compound	symmetry	method	remark	net magnetic moment μ [μ_B/atom]	experimental value
YCo3B2	P6/mmm	RPBE	-	0.00	-
Heusler Co$_2$TiAl	-	DFT-LDA	-	0.15	saturation moment per atom 0.185 μB (L2_1 Heusler)
YMO	P6$_3$cm	revPBE+D3	in its own antiferromagnetic order	0.00	YMnO3 (hexagonal, P63cm): saturation moment per atom 0.04 μB (in a saturating field, average per Mn over oxygen-deficient strained film on Al2O3 with coexisting ferromagnetic and antiferromagnetic regions, SQUID magnetometry)
La$_5$Si$_3$ (lanthanum silicide)	I4/mcm	r2SCAN+D3	-	0.11	-
Pd2Si	P-62m	optB86b-vdW	-	0.00	-
KEuSiS4	P21	r2SCAN+D3	-	0.86	-
LaOs4Sb12	Im-3	MS2	-	0.00	-
full-Heusler Ru$_2$VSi	-	PBE+D3	in its own antiferromagnetic order	0.00	-
GdRh	Pm-3m	B3LYP	-	3.44	GdRh (phase not stated): saturation moment per atom 3.3 μB (4.2 K)
Sc-Sn compound Sc$_5$Sn$_3$	P6$_3$/mcm	RPBE	-	0.00	-
chalcopyrite manganese germanium diarsenide	-	vdW-DF-cx	in its own antiferromagnetic order	0.00	-
AlV4S8	F-43m	RPBE	-	0.38	-